DFT results

compound; symmetry; method; result
tetragonal Mg2Hg; I41/amd; r2SCAN; "total solar absorptance of a smooth, flat surface 16 %; −ε′/ε″ (300 nm) 3.00; power reflection coefficient at 300 nm 81 %; visible light transmission (VLT) at 10 nm film thickness 19 %"
monoclinic Ge4As3P5; Cm; optB86b-vdW; ΔHf 0.0 eV/atom
orthorhombic Ba2OIF; Cmme; HSE06; calculated direct band gap 4.73 eV
tetragonal CsAuF2; P4/mmm; r2SCAN; ΔHf -1.9 eV/atom
orthorhombic Li3SbS4; Pmn21; DD-r²SCANH with spin-orbit coupling; DD-r²SCANH Eg(min. direct) − Eg(fundamental) 0.08 eV
trigonal Sr2GaHf2N5; P3m1; r²SCAN+rVV10, averaged at 300 K; average hole effective mass 0.80 m₀
tetragonal RbCo2As2; I4/mmm; r2SCAN; volume 20 Å³/atom
rhombohedral Th2CPo; R-3m; r²SCAN+rVV10; volume 26 Å³/atom
orthorhombic Cs4Br9Cl3; Pmn21; HSE06; calculated direct band gap 3.47 eV
tetragonal Ba2CaWO6; I4/m; r²SCAN+rVV10; magnetic moment 0.0 μB per atom
orthorhombic NaSbBr4; Pnna; r²SCAN+rVV10; calculated Kane energy parameter of the lowest vertical band-to-band transition 0.00 eV
orthorhombic HgGeSe3; C222; r²SCAN+rVV10; ΔHf -0.3 eV/atom